First-principles data

interstitial H atom near the interface of a GeO2 layer on Ge(001), 0.3 Å inside a-GeO2 from interface 2, coordinated by 1 O (q = +1) or 1 Ge (q = -1); DFT-HSE06 (remark: one site in one model; one charge is only metastable; its rebonding leaves an atom further out short of a bond; this method missed its lab check); transition level above valence band of Ge (+1/0) 1.58 eV; transition level below conduction band of Ge (+1/0) -0.91 eV; transition level above valence band of amorphous GeO2 (+1/0) 4.76 eV; transition level below conduction band of amorphous GeO2 (+1/0) 0.43 eV; transition level above valence band of Ge (+1/-1) 0.97 eV; transition level below conduction band of Ge (+1/-1) -0.31 eV